Computed values

PET-OMat-S (machine-learned potential) gives AlZnMn2 (space group P4/mmm) a compression modulus of 103 GPa.